At the DFT-HSE06 level, Au2HgSiSSe3 in Cm shows an onset of strong absorption (10 per μm) of 2.830 eV, a reflectance at 589 nm of 23.99 %, a refractive index at 589 nm of 2.918, an extinction coefficient at 589 nm of 0.078, a refractive index at 193 nm of 1.994 and an extinction coefficient at 193 nm of 1.636.

At the r²SCAN+D3(BJ) level, C₄O₆ in P2₁/c, No. 14 shows an onset of strong absorption (10 per μm) of 4.289 eV, a reflectance at 589 nm of 7.423 %, a refractive index at 589 nm of 1.749, an extinction coefficient at 589 nm of 0.000, a refractive index at 193 nm of 1.302 and an extinction coefficient at 193 nm of 0.037.

At the rev-vdW-DF2 level, SiCl₃ in R3̄, No. 148 shows an onset of strong absorption (10 per μm) of 5.114 eV, a reflectance at 589 nm of 8.929 %, a refractive index at 589 nm of 1.852, an extinction coefficient at 589 nm of 0.000, a refractive index at 193 nm of 2.086 and an extinction coefficient at 193 nm of 0.440.

According to evGW0@r²SCAN, NiAs-type barium oxide in P6₃/mmc, No. 194 has an onset of strong absorption (10 per μm) of 5.106 eV, a reflectance at 589 nm of 11.41 %, a refractive index at 589 nm of 2.020, an extinction coefficient at 589 nm of 0.000, a refractive index at 193 nm of 2.356 and an extinction coefficient at 193 nm of 0.902. Experimentally, BaO (Fm-3m) has a refractive index of 1.98 (at 589 nm, made by fusion).

At the DFT-HSE06 level, ZnN6 in C2 (at 2 GPa) shows an onset of strong absorption (10 per μm) of 5.034 eV, a reflectance at 589 nm of 10.84 %, a refractive index at 589 nm of 1.982, an extinction coefficient at 589 nm of 0.000, a refractive index at 193 nm of 2.827 and an extinction coefficient at 193 nm of 1.362.

At the r²SCAN+D3(BJ) level, In6TeSe2S3 in P3m1 shows an onset of strong absorption (10 per μm) of 2.747 eV, a reflectance at 589 nm of 26.09 %, a refractive index at 589 nm of 3.080, an extinction coefficient at 589 nm of 0.150, a refractive index at 193 nm of 1.486 and an extinction coefficient at 193 nm of 1.834.

At the DFT-HSE06 level, Pb₃Be₃S₂Se₄ in Cm, No. 8 (-0.75% strain applied along the [010] axis) shows an onset of strong absorption (10 per μm) of 2.499 eV, a refractive index at 193 nm of 2.017 and an extinction coefficient at 193 nm of 2.021.

At the DFT-HSE06 level, CsICl6 in R-3 (-3% biaxial strain in the (0001) plane) shows an onset of strong absorption (10 per μm) of 3.347 eV, a reflectance at 589 nm of 13.97 %, a refractive index at 589 nm of 2.193, an extinction coefficient at 589 nm of 0.000, a refractive index at 193 nm of 0.449 and an extinction coefficient at 193 nm of 1.785.

At the DFT-r2SCAN level, NaLi₂AcP₂ in P3̄m1, No. 164 (+0.8% strain applied along the [0001] axis) shows an onset of strong absorption (10 per μm) of 1.815 eV, a reflectance at 589 nm of 32.00 %, a refractive index at 589 nm of 3.439, an extinction coefficient at 589 nm of 0.726, a refractive index at 193 nm of 1.368 and an extinction coefficient at 193 nm of 2.443.

According to DFT-r2SCAN, BaLu2PdO5 in P4/mbm has an onset of strong absorption (10 per μm) of 3.437 eV, a reflectance at 589 nm of 17.73 %, a refractive index at 589 nm of 2.455, an extinction coefficient at 589 nm of 0.000, a refractive index at 193 nm of 2.343 and an extinction coefficient at 193 nm of 1.065.

At the rev-vdW-DF2 level, osmium tetroxide in C2/c, No. 15 (pressure: 1.5 GPa) shows an onset of strong absorption (10 per μm) of 3.179 eV, a reflectance at 589 nm of 20.72 %, a refractive index at 589 nm of 2.671, an extinction coefficient at 589 nm of 0.000, a refractive index at 193 nm of 1.726 and an extinction coefficient at 193 nm of 1.374.

At the GW (G₀W₀@HSE06) level, K3Ag3SbAs in R3m (at 6 GPa) shows an onset of strong absorption (10 per μm) of 2.153 eV, a reflectance at 589 nm of 34.55 %, a refractive index at 589 nm of 3.806, an extinction coefficient at 589 nm of 0.405, a refractive index at 193 nm of 1.349 and an extinction coefficient at 193 nm of 1.523.

At the PBE0 level, Au₂BiScSe₄ in Amm2, No. 38 (remark: doubtful) shows an onset of strong absorption (10 per μm) of 2.145 eV, a reflectance at 589 nm of 35.65 %, a refractive index at 589 nm of 3.910, an extinction coefficient at 589 nm of 0.444, a refractive index at 193 nm of 1.728 and an extinction coefficient at 193 nm of 1.759.

At the DFT-HSE06 level, Ag₃CuS₂ in I4₁/a, No. 88 (+1.6% biaxial (001) strain at constant perpendicular cell length) shows an onset of strong absorption (10 per μm) of 2.694 eV, a reflectance at 589 nm of 27.75 %, a refractive index at 589 nm of 3.225, a refractive index at 193 nm of 1.990 and an extinction coefficient at 193 nm of 1.736.

At the DFT-HSE06 level, rhombohedral double perovskite Ba₂BiTaO₆ shows an onset of strong absorption (10 per μm) of 4.236 eV, a reflectance at 589 nm of 14.94 %, a refractive index at 589 nm of 2.260, an extinction coefficient at 589 nm of 0.000, a refractive index at 193 nm of 2.648 and an extinction coefficient at 193 nm of 1.494.

According to r²SCAN+rVV10, MgB₂GeO₆ in R3̄, No. 148 (pressure: 8 GPa) has an onset of strong absorption (10 per μm) of 6.950 eV, a reflectance at 589 nm of 7.771 %, a refractive index at 589 nm of 1.773, an extinction coefficient at 589 nm of 0.000, a refractive index at 193 nm of 2.045 and an extinction coefficient at 193 nm of 0.072.

According to DFT-r2SCAN, AlBiO₃ in C2/m, No. 12 (+2% (001) biaxial strain) has an onset of strong absorption (10 per μm) of 3.773 eV, a reflectance at 589 nm of 16.16 %, a refractive index at 589 nm of 2.344, an extinction coefficient at 589 nm of 0.000, a refractive index at 193 nm of 2.034 and an extinction coefficient at 193 nm of 1.422.

According to revTPSS, PbZrO3 in R-3c has an onset of strong absorption (10 per μm) of 3.210 eV, a reflectance at 589 nm of 21.80 %, a refractive index at 589 nm of 2.752, an extinction coefficient at 589 nm of 0.000, a refractive index at 193 nm of 2.483 and an extinction coefficient at 193 nm of 2.058. When PbZrO3 (Pbam) is measured, the refractive index is 2.16 (at 589 nm, least principal value).

According to SCAN, hexagonal tungsten disilicide in P6₂22, No. 180 (under uniaxial strain of +2% in the [0001] direction, other dimensions fixed) has an onset of strong absorption (10 per μm) of 1.416 eV, a reflectance at 589 nm of 55.89 %, a refractive index at 589 nm of 6.152, an extinction coefficient at 589 nm of 2.155, a refractive index at 193 nm of 2.526 and an extinction coefficient at 193 nm of 3.643. As measured, unstrained WSi2 (C11b, I4/mmm) has a refractive index of 1.073 (single crystal, at 193.7 nm, along c, reflectivity and ellipsometry).

According to DFT (LDA), CaAg₂S₂ in P3̄m1, No. 164 (pressure: 10 GPa) has an onset of strong absorption (10 per μm) of 2.747 eV, a reflectance at 589 nm of 26.62 %, a refractive index at 589 nm of 3.095, an extinction coefficient at 589 nm of 0.320, a refractive index at 193 nm of 2.035 and an extinction coefficient at 193 nm of 1.711.

According to rev-vdW-DF2, alpha-selenium dioxide has an onset of strong absorption (10 per μm) of 3.761 eV, a reflectance at 589 nm of 16.21 %, a refractive index at 589 nm of 2.348, an extinction coefficient at 589 nm of 0.000, a refractive index at 193 nm of 1.503 and an extinction coefficient at 193 nm of 1.394. As measured, it has a refractive index of 1.76 (at 589 nm).

At the DFT-HSE06 level, SrAsH in R3m, No. 160 shows an onset of strong absorption (10 per μm) of 2.576 eV, a reflectance at 589 nm of 22.45 %, a refractive index at 589 nm of 2.801, an extinction coefficient at 589 nm of 0.000, a refractive index at 193 nm of 2.315 and an extinction coefficient at 193 nm of 1.456.

According to DFT-r2SCAN, B₄NPAs₂ in P4̄m2, No. 115 has an onset of strong absorption (10 per μm) of 3.789 eV, a reflectance at 589 nm of 26.06 %, a refractive index at 589 nm of 3.081, an extinction coefficient at 589 nm of 0.119, a refractive index at 193 nm of 4.191 and an extinction coefficient at 193 nm of 2.609.

According to r²SCAN+D3(BJ), molybdenum disulfide in P6̄m2, No. 187 has an onset of strong absorption (10 per μm) of 1.939 eV, a reflectance at 589 nm of 37.13 %, a refractive index at 589 nm of 4.035, an extinction coefficient at 589 nm of 0.566, a refractive index at 193 nm of 1.733 and an extinction coefficient at 193 nm of 2.389. Experimentally, MoS2 (hexagonal, P63/mmc) has a refractive index of 4.7 (at 589 nm, single value for anisotropic crystal).

According to DFT-PBEsol, Al₃B₃N₃SbP₂ in P31m, No. 157 (+0.75% (0001) biaxial strain) has an onset of strong absorption (10 per μm) of 2.431 eV, a reflectance at 589 nm of 30.02 %, a refractive index at 589 nm of 3.420, an extinction coefficient at 589 nm of 0.108, a refractive index at 193 nm of 2.762 and an extinction coefficient at 193 nm of 2.018.

At the MS1 level, Pb₂ZrSnO₆ in P4/mmm, No. 123 shows an onset of strong absorption (10 per μm) of 3.721 eV, a reflectance at 589 nm of 20.14 %, a refractive index at 589 nm of 2.628, an extinction coefficient at 589 nm of 0.000, a refractive index at 193 nm of 2.311 and an extinction coefficient at 193 nm of 2.067.

At the DFT-HSE06 level, CsRb₂Au₃Sb₂ in R3̄m, No. 166 shows an onset of strong absorption (10 per μm) of 2.369 eV, a reflectance at 589 nm of 29.36 %, a refractive index at 589 nm of 3.364, an extinction coefficient at 589 nm of 0.080, a refractive index at 193 nm of 1.188 and an extinction coefficient at 193 nm of 1.283.

At the DFT-PBEsol level, NaBe₂Zn₂P₃ in R3̄m, No. 166 (R3̄m atomic arrangement with 100% mixed pairs) shows an onset of strong absorption (10 per μm) of 1.722 eV, a reflectance at 589 nm of 34.70 %, a refractive index at 589 nm of 3.786, an extinction coefficient at 589 nm of 0.537, a refractive index at 193 nm of 1.152 and an extinction coefficient at 193 nm of 2.645.

According to DFT-r2SCAN, lutetium sulfide in Fddd, No. 70 has an onset of strong absorption (10 per μm) of 3.047 eV, a reflectance at 589 nm of 21.05 %, a refractive index at 589 nm of 2.695, an extinction coefficient at 589 nm of 0.000 and a refractive index at 193 nm of 2.459.

At the DFT-PBEsol level, SrGa₂P₂ in P6₃/mmc, No. 194 (same cell size and shape as SrAl₂P₂) shows an onset of strong absorption (10 per μm) of 1.870 eV, a reflectance at 589 nm of 42.54 %, a refractive index at 589 nm of 4.532, an extinction coefficient at 589 nm of 0.974, a refractive index at 193 nm of 0.978 and an extinction coefficient at 193 nm of 2.369.

At the DFT-PBEsol level, Ba₂HgMoO₆ in Fm3̄m, No. 225 shows an onset of strong absorption (10 per μm) of 3.293 eV, a reflectance at 589 nm of 22.25 %, a refractive index at 589 nm of 2.784, an extinction coefficient at 589 nm of 0.078, a refractive index at 193 nm of 2.078 and an extinction coefficient at 193 nm of 0.955.

According to HSE06+D3, trigonal selenium in P3₁21, No. 152 (+3% [112̄0]/[0001] shear strain) has an onset of strong absorption (10 per μm) of 2.624 eV, a reflectance at 589 nm of 24.33 %, a refractive index at 589 nm of 2.947, an extinction coefficient at 589 nm of 0.001, a refractive index at 193 nm of 1.896 and an extinction coefficient at 193 nm of 0.964. As measured, unstrained Se (P3121) has a refractive index of 3 (at 589 nm, in the basal plane, 298 K).